When a substrate-free layer, 1.07 nm thick, parallel to the (111) plane of AlNi (Pm-3m, No. 221) (13 atomic layers, Al-terminated on both sides, ordered N adlayer of 7.1 atoms/nm² on the top surface, T = 300 K, transport along [10-1], projected onto atomic spheres) is calculated with r2SCAN meta-GGA, the relative contribution of atomic layer 12 from the top (nickel) to the ballistic conductance is 10.8 % and the relative contribution of atomic layer 13 from the top (aluminum) to the ballistic conductance is 2.0 %.
When a substrate-free layer, 2.45 nm thick, parallel to the (111) plane of CoSi2 (Fm-3m, No. 225) (24-atomic-layer slab, Si-terminated on both sides, unrelaxed spacing of 0.77 Å to the subsurface Co layer, T = 300 K, transport along [10-1], projected onto atomic spheres) is calculated with r2SCAN meta-GGA, the relative contribution of atomic layer 7 from the top (silicon) to the ballistic conductance is 1.2 %, the relative contribution of atomic layer 8 from the top (cobalt) to the ballistic conductance is 9.1 %, the relative contribution of atomic layer 9 from the top (silicon) to the ballistic conductance is 1.1 %, the relative contribution of atomic layer 10 from the top (silicon) to the ballistic conductance is 1.2 %, the relative contribution of atomic layer 11 from the top (cobalt) to the ballistic conductance is 8.5 % and the relative contribution of atomic layer 12 from the top (silicon) to the ballistic conductance is 1.1 %.
When a substrate-free layer, 0.67 nm thick, parallel to the (111) plane of Ir (Fm-3m, No. 225) (thickness: 3 atomic layers, top-side adsorbate: ordered F at 7.8 atoms/nm², temperature: 300 K, transport direction: [10-1], partitioning: atomic-sphere projection) is calculated with r2SCAN meta-GGA, the ballistic conductance fraction on the F adatoms is 2.0 %, the layer-resolved ballistic conductance fraction (layer 1 from the top) is 33.3 %, the layer-resolved ballistic conductance fraction (layer 2 from the top) is 31.6 % and the layer-resolved ballistic conductance fraction (layer 3 from the top) is 33.2 %.
When a substrate-free layer, 2.36 nm thick, parallel to the (111) plane of Al3Sc (Pm-3m, No. 221) (decomposed using atomic-sphere projections, conduction along [10-1] at 300 K, film of 10 atomic planes) is calculated with r2SCAN meta-GGA, the fraction of the ballistic conductance carried by layer 1 from the top (Al/Sc) is 12.2 %, the fraction of the ballistic conductance carried by layer 2 from the top (Al/Sc) is 11.1 %, the fraction of the ballistic conductance carried by layer 3 from the top (Al/Sc) is 8.8 %, the fraction of the ballistic conductance carried by layer 4 from the top (Al/Sc) is 8.5 % and the fraction of the ballistic conductance carried by layer 5 from the top (Al/Sc) is 9.4 %.
When a substrate-free layer, 1.15 nm thick, parallel to the (111) plane of Al (Fm-3m, No. 225) (thickness: 5 atomic layers, top-side adsorbate: ordered N at 7.3 atoms/nm², temperature: 300 K, transport direction: [10-1], partitioning: atomic-sphere projection) is calculated with r2SCAN meta-GGA, the ballistic conductance fraction on the N adatoms is 7.5 %, the layer-resolved ballistic conductance fraction (layer 1 from the top) is 12.4 %, the layer-resolved ballistic conductance fraction (layer 2 from the top) is 18.7 %, the layer-resolved ballistic conductance fraction (layer 3 from the top) is 19.0 %, the layer-resolved ballistic conductance fraction (layer 4 from the top) is 21.5 % and the layer-resolved ballistic conductance fraction (layer 5 from the top) is 21.0 %.
When a substrate-free layer, 0.91 nm thick, parallel to the (010) plane of SiTi (Pnma, No. 62) (decomposed using atomic-sphere projections, conduction along [001] at 300 K, film of 5 atomic planes) is calculated with r2SCAN meta-GGA (remark: very sensitive to the Fermi level), the fraction of the ballistic conductance carried by layer 1 from the top (Ti/Si) is 31.1 %, the fraction of the ballistic conductance carried by layer 2 from the top (Ti/Si) is 12.2 % and the fraction of the ballistic conductance carried by layer 3 from the top (Ti/Si) is 13.2 %.
We ran r2SCAN meta-GGA on a substrate-free layer, 0.69 nm thick, parallel to the (100) plane of AsTa (I41md, No. 109) (decomposed using atomic-sphere projections, conduction along [010] at 300 K, film of 4 atomic planes) (remark: very sensitive to the Fermi level) and found that its fraction of the ballistic conductance carried by layer 1 from the top (Ta/As) is 30.1 % and its fraction of the ballistic conductance carried by layer 2 from the top (Ta/As) is 19.9 %.
When a substrate-free layer, 0.67 nm thick, parallel to the (110) plane of Rh (Fm-3m, No. 225) (thickness: 5 atomic layers, top-side adsorbate: ordered O at 9.8 atoms/nm², temperature: 300 K, transport direction: [1-10], partitioning: atomic-sphere projection) is calculated with r2SCAN meta-GGA (remark: magnetic here, unlike the bulk, perhaps spuriously; functionals differ widely on its moments), the ballistic conductance fraction on the O adatoms is 2.5 %, the layer-resolved ballistic conductance fraction (layer 1 from the top) is 18.5 %, the layer-resolved ballistic conductance fraction (layer 2 from the top) is 17.5 %, the layer-resolved ballistic conductance fraction (layer 3 from the top) is 17.2 %, the layer-resolved ballistic conductance fraction (layer 4 from the top) is 22.2 % and the layer-resolved ballistic conductance fraction (layer 5 from the top) is 22.1 %.
We ran DFT (PBEsol) on a substrate-free layer, 4.07 nm thick, parallel to the (111) plane of Pt (Fm-3m, No. 225) (decomposed using atomic-sphere projections, conduction along [10-1] at 300 K, film of 18 atomic planes) and found that its layer-resolved ballistic conductance fraction (layer 1 from the top) is 5.2 %, its layer-resolved ballistic conductance fraction (layer 2 from the top) is 6.0 %, its layer-resolved ballistic conductance fraction (layer 3 from the top) is 5.7 %, its layer-resolved ballistic conductance fraction (layer 4 from the top) is 5.5 %, its layer-resolved ballistic conductance fraction (layer 5 from the top) is 5.5 % and its layer-resolved ballistic conductance fraction (layer 6 from the top) is 5.5 %.
When a free-standing 0.84 nm thick (111) film of PtAl (P213) (12 atomic layers, unlike faces with the top one Pt-terminated and cut 0.87 Å above the next Al layer, 300 K, current along [10-1], by projection on atomic spheres) is calculated with r2SCAN meta-GGA, the relative contribution of atomic layer 1 from the top (platinum) to the ballistic conductance is 7.1 %, the relative contribution of atomic layer 2 from the top (aluminum) to the ballistic conductance is 4.7 %, the relative contribution of atomic layer 3 from the top (platinum) to the ballistic conductance is 23.1 %, the relative contribution of atomic layer 4 from the top (aluminum) to the ballistic conductance is 0.7 %, the relative contribution of atomic layer 5 from the top (platinum) to the ballistic conductance is 7.8 % and the relative contribution of atomic layer 6 from the top (aluminum) to the ballistic conductance is 2.9 %.
When a free-standing [100] nanowire (d = 1.05 nm) of NiSi2 (Fm-3m, No. 225) (wire stoichiometry Ni12Si24, 36-atom 1D unit cell, axial current, 300 K, resolved by projection on spheres around the atoms) is calculated with r2SCAN meta-GGA, the G_undercoordinated/G_total (ballistic) is 67.0 %.
We ran DFT (PBEsol) on a substrate-free layer, 1.2 nm thick, parallel to the (110) plane of AlCo (Pm-3m, No. 221) (thickness: 6 atomic layers, top-side adsorbate: ordered F at 8.9 atoms/nm², temperature: 300 K, transport direction: [001], partitioning: atomic-sphere projection) and found that its fraction of the ballistic conductance carried by layer 6 from the top (Al/Co) is 28.1 %.
We ran r2SCAN meta-GGA on a substrate-free layer, 1.19 nm thick, parallel to the (111) plane of W (Im-3m, No. 229) (decomposed using atomic-sphere projections, conduction along [10-1] at 300 K, film of 13 atomic planes) and found that its layer-resolved ballistic conductance fraction (layer 1 from the top) is 11.5 %, its layer-resolved ballistic conductance fraction (layer 2 from the top) is 6.4 %, its layer-resolved ballistic conductance fraction (layer 3 from the top) is 10.5 %, its layer-resolved ballistic conductance fraction (layer 4 from the top) is 7.2 %, its layer-resolved ballistic conductance fraction (layer 5 from the top) is 4.1 % and its layer-resolved ballistic conductance fraction (layer 6 from the top) is 8.4 %.
We ran r2SCAN meta-GGA on a substrate-free layer, 0.77 nm thick, parallel to the (100) plane of NiSi (Pnma, No. 62) (12 atomic layers, Si termination top and bottom, bulk-truncated d12(Si–Ni) = 0.87 Å, ordered N adatoms (5.4 nm⁻²) on the top face only, 300 K, I ∥ [010], site-projected within atomic spheres) (remark: partly reconstructed from the ideal cut) and found that its relative contribution of atomic layer 6 from the top (nickel) to the ballistic conductance is 10.4 %, its relative contribution of atomic layer 7 from the top (nickel) to the ballistic conductance is 10.4 %, its relative contribution of atomic layer 8 from the top (silicon) to the ballistic conductance is 3.2 %, its relative contribution of atomic layer 9 from the top (silicon) to the ballistic conductance is 3.4 %, its relative contribution of atomic layer 10 from the top (nickel) to the ballistic conductance is 14.6 % and its relative contribution of atomic layer 11 from the top (nickel) to the ballistic conductance is 16.4 %.
We ran r2SCAN meta-GGA on a substrate-free layer, 2.35 nm thick, parallel to the (0001) plane of Ru (P63/mmc, No. 194) (decomposed using atomic-sphere projections, conduction along [11-20] at 300 K, film of 11 atomic planes) and found that its layer-resolved ballistic conductance fraction (layer 1 from the top) is 11.7 %, its layer-resolved ballistic conductance fraction (layer 2 from the top) is 8.1 %, its layer-resolved ballistic conductance fraction (layer 3 from the top) is 8.5 %, its layer-resolved ballistic conductance fraction (layer 4 from the top) is 8.5 %, its layer-resolved ballistic conductance fraction (layer 5 from the top) is 9.1 % and its layer-resolved ballistic conductance fraction (layer 6 from the top) is 8.2 %.
When a substrate-free layer, 1.12 nm thick, parallel to the (110) plane of Mo (Im-3m, No. 229) (decomposed using atomic-sphere projections, conduction along [1-1-1] at 300 K, film of 5 atomic planes) is calculated with r2SCAN meta-GGA, the layer-resolved ballistic conductance fraction (layer 1 from the top) is 27.5 %, the layer-resolved ballistic conductance fraction (layer 2 from the top) is 14.3 % and the layer-resolved ballistic conductance fraction (layer 3 from the top) is 16.3 %.
When a substrate-free layer, 0.43 nm thick, parallel to the (111) plane of AlIr (Pm-3m, No. 221) (5 atomic layers thick, Al-terminated top and bottom, current in the [10-1] direction at 300 K, site-projected within atomic spheres) is calculated with r2SCAN meta-GGA, the relative contribution of atomic layer 1 from the top (aluminum) to the ballistic conductance is 7.8 %, the relative contribution of atomic layer 2 from the top (iridium) to the ballistic conductance is 39.1 % and the relative contribution of atomic layer 3 from the top (aluminum) to the ballistic conductance is 6.2 %.
When a free-standing 1.32 nm diameter [100] nanowire of Ta (Im-3m) (25 atoms per repeat, 300 K, current along the wire, by projection on atomic spheres) is calculated with r2SCAN meta-GGA (remark: magnetic here, unlike the bulk, perhaps spuriously; functionals differ widely on its moments), the G_undercoordinated/G_total (ballistic) is 69.0 %.
When a free-standing 1.98 nm thick (110) film of CuAl2 (I4/mcm) (19 atomic layers, both faces Al-terminated and cut 0.77 Å above the next Cu layer, 300 K, current along [001], by projection on atomic spheres) is calculated with r2SCAN meta-GGA, the relative contribution of atomic layer 7 from the top (aluminum) to the ballistic conductance is 2.3 %, the relative contribution of atomic layer 8 from the top (aluminum) to the ballistic conductance is 4.5 %, the relative contribution of atomic layer 9 from the top (aluminum) to the ballistic conductance is 2.3 % and the relative contribution of atomic layer 10 from the top (copper) to the ballistic conductance is 11.4 %.
We ran r2SCAN meta-GGA on a free-standing [110] nanowire (d = 0.77 nm) of PTa (I41md, No. 109) (wire stoichiometry Ta7P7, 14-atom 1D unit cell, axial current, 300 K, resolved by projection on spheres around the atoms) (remark: partly reconstructed from the ideal cut) and found that its G_undercoordinated/G_total (ballistic) is 90.0 %.
We ran r2SCAN meta-GGA on a substrate-free layer, 1.13 nm thick, parallel to the (11-20) plane of MoP (P-6m2, No. 187) (decomposed using atomic-sphere projections, conduction along [0001] at 300 K, film of 7 atomic planes) (remark: magnetic here, unlike the bulk, perhaps spuriously; functionals differ widely on its moments) and found that its fraction of the ballistic conductance carried by layer 1 from the top (Mo/P) is 17.3 %, its fraction of the ballistic conductance carried by layer 2 from the top (Mo/P) is 12.6 %, its fraction of the ballistic conductance carried by layer 3 from the top (Mo/P) is 13.1 % and its fraction of the ballistic conductance carried by layer 4 from the top (Mo/P) is 13.9 %.
When a substrate-free layer, 0.62 nm thick, parallel to the (111) plane of Cu (Fm-3m, No. 225) (thickness: 3 atomic layers, top-side adsorbate: ordered O at 9 atoms/nm², temperature: 300 K, transport direction: [10-1], partitioning: atomic-sphere projection) is calculated with r2SCAN meta-GGA (remark: magnetic here, unlike the bulk, perhaps spuriously; functionals differ widely on its moments), the ballistic conductance fraction on the O adatoms is 8.1 %, the layer-resolved ballistic conductance fraction (layer 1 from the top) is 24.3 %, the layer-resolved ballistic conductance fraction (layer 2 from the top) is 32.2 % and the layer-resolved ballistic conductance fraction (layer 3 from the top) is 35.4 %.